Simulation summary

formula & symmetry & functional & result \\
\hline
Fr$_{2}$NaAl$_{3}$F$_{12}$ & No. 166 & r2SCAN+SOC & valence-band spin splitting 0.00 meV; coefficient α of the SOC-induced valence-band spin splitting 0.00 eV Å; conduction-band spin splitting 0.00 meV; conduction band spin splitting parameter α$_{c}$ 0.00 eV Å \\
TiF$_{4}$ & No. 2 & r2SCAN+SOC & valence-band spin splitting 0.00 meV; coefficient α of the SOC-induced valence-band spin splitting 0.00 eV Å; conduction-band spin splitting 0.00 meV; conduction band spin splitting parameter α$_{c}$ 0.00 eV Å \\
SeICl & No. 1 & r2SCAN+SOC & valence-band spin splitting 41 meV; coefficient α of the SOC-induced valence-band spin splitting 0.45 eV Å; conduction-band spin splitting 36 meV \\
Sr$_{3}$La$_{2}$UN$_{6}$ & No. 12 & r2SCAN+SOC & valence-band spin splitting 0.00 meV; coefficient α of the SOC-induced valence-band spin splitting 0.00 eV Å; conduction-band spin splitting 0.00 meV; conduction band spin splitting parameter α$_{c}$ 0.00 eV Å \\
K$_{2}$CoH$_{5}$ & No. 123 & r2SCAN+SOC & valence-band spin splitting 0.00 meV; coefficient α of the SOC-induced valence-band spin splitting 0.00 eV Å; conduction-band spin splitting 0.00 meV; conduction band spin splitting parameter α$_{c}$ 0.00 eV Å \\
C$_{16}$H$_{14}$N$_{4}$O & No. 4 & r2SCAN+SOC & valence-band spin splitting 0.00 meV; conduction-band spin splitting 0.00 meV \\
Tl$_{5}$Se$_{2}$Cl & No. 130 & r2SCAN+SOC & valence-band spin splitting 0.00 meV; coefficient α of the SOC-induced valence-band spin splitting 0.00 eV Å; conduction-band spin splitting 0.00 meV; conduction band spin splitting parameter α$_{c}$ 0.00 eV Å \\
Sr$_{2}$MgZn$_{2}$Sn$_{2}$(PO$_{4}$)$_{4}$ & No. 1 & r2SCAN+SOC & valence-band spin splitting 2 meV; conduction-band spin splitting 0.00 meV; conduction band spin splitting parameter α$_{c}$ 0.06 eV Å \\
Tl2HgI2F2 & C2/m & r2SCAN+SOC & valence-band spin splitting 0.00 meV; coefficient α of the SOC-induced valence-band spin splitting 0.00 eV Å; conduction-band spin splitting 0.00 meV; conduction band spin splitting parameter α$_{c}$ 0.00 eV Å \\
C$_{30}$H$_{48}$O$_{2}$ & No. 2 & r2SCAN+SOC & valence-band spin splitting 0.00 meV; coefficient α of the SOC-induced valence-band spin splitting 0.00 eV Å; conduction-band spin splitting 0.00 meV; conduction band spin splitting parameter α$_{c}$ 0.00 eV Å \\
SrGa$_{4}$O$_{7}$ & No. 15 & r2SCAN+SOC & valence-band spin splitting 0.00 meV; coefficient α of the SOC-induced valence-band spin splitting 0.00 eV Å; conduction-band spin splitting 0.00 meV; conduction band spin splitting parameter α$_{c}$ 0.00 eV Å \\
LaAcCrN4 & P21/m & r2SCAN+SOC & valence-band spin splitting 0.00 meV; coefficient α of the SOC-induced valence-band spin splitting 0.00 eV Å; conduction-band spin splitting 0.00 meV; conduction band spin splitting parameter α$_{c}$ 0.00 eV Å \\
C$_{16}$H$_{12}$F$_{2}$N$_{2}$O & No. 2 & r2SCAN+SOC & valence-band spin splitting 0.00 meV; coefficient α of the SOC-induced valence-band spin splitting 0.00 eV Å; conduction-band spin splitting 0.00 meV; conduction band spin splitting parameter α$_{c}$ 0.00 eV Å \\
CoSbSe & No. 198 & r2SCAN+SOC & valence-band spin splitting 64 meV; conduction-band spin splitting 5 meV \\
C$_{13}$H$_{13}$O$_{5}$PW & No. 2 & r2SCAN+SOC & valence-band spin splitting 0.00 meV; coefficient α of the SOC-induced valence-band spin splitting 0.00 eV Å; conduction-band spin splitting 0.00 meV; conduction band spin splitting parameter α$_{c}$ 0.00 eV Å \\
Ba$_{2}$GeBr$_{6}$ & No. 14 & r2SCAN+SOC & valence-band spin splitting 0.00 meV; coefficient α of the SOC-induced valence-band spin splitting 0.00 eV Å; conduction-band spin splitting 0.00 meV; conduction band spin splitting parameter α$_{c}$ 0.00 eV Å \\
PbCuScSeS$_{2}$ & No. 63 & r2SCAN+SOC & valence-band spin splitting 0.00 meV; coefficient α of the SOC-induced valence-band spin splitting 0.00 eV Å; conduction-band spin splitting 0.00 meV; conduction band spin splitting parameter α$_{c}$ 0.00 eV Å \\
C$_{10}$H$_{16}$Cl$_{2}$N$_{4}$O$_{8}$ & No. 2 & r2SCAN+SOC & valence-band spin splitting 0.00 meV; coefficient α of the SOC-induced valence-band spin splitting 0.00 eV Å; conduction-band spin splitting 0.00 meV; conduction band spin splitting parameter α$_{c}$ 0.00 eV Å \\
CsLuCdTe$_{3}$ & No. 63 & r2SCAN+SOC & valence-band spin splitting 0.00 meV; coefficient α of the SOC-induced valence-band spin splitting 0.00 eV Å; conduction-band spin splitting 0.00 meV; conduction band spin splitting parameter α$_{c}$ 0.00 eV Å \\
KLaS4 & P4/nbm & r2SCAN+SOC & valence-band spin splitting 0.00 meV; coefficient α of the SOC-induced valence-band spin splitting 0.00 eV Å; conduction-band spin splitting 0.00 meV; conduction band spin splitting parameter α$_{c}$ 0.00 eV Å \\
CH$_{2}$ClHgN$_{5}$ & No. 14 & r2SCAN+SOC & valence-band spin splitting 0.00 meV; coefficient α of the SOC-induced valence-band spin splitting 0.00 eV Å; conduction-band spin splitting 0.00 meV; conduction band spin splitting parameter α$_{c}$ 0.00 eV Å \\
Tl$_{2}$BiGaO$_{4}$ & No. 31 & r2SCAN+SOC & valence-band spin splitting 0.00 meV; coefficient α of the SOC-induced valence-band spin splitting 0.11 eV Å; conduction-band spin splitting 4 meV \\
Rb3K5H8 & R-3m & r2SCAN+SOC & valence-band spin splitting 0.00 meV; coefficient α of the SOC-induced valence-band spin splitting 0.00 eV Å; conduction-band spin splitting 0.00 meV; conduction band spin splitting parameter α$_{c}$ 0.00 eV Å \\
NbS$_{2}$I$_{2}$ & No. 12 & r2SCAN+SOC & valence-band spin splitting 0.00 meV; coefficient α of the SOC-induced valence-band spin splitting 0.00 eV Å; conduction-band spin splitting 0.00 meV; conduction band spin splitting parameter α$_{c}$ 0.00 eV Å \\